First-principles data

orthorhombic Fr<sub>2</sub>Pd<sub>3</sub>Se<sub>4</sub> (space group No. 69) / HSE06 hybrid DFT / theoretical VBM–CBM gap: 1.9 eV